Computed values

Ta3Ga2B2 (Immm) | r2SCAN+SOC (remark: doubtful: the cell and its end members may not have kept one structure) | energy of mixing from Ta3B4 and Ta3Ga4 in the Immm structure: 204.0 meV/atom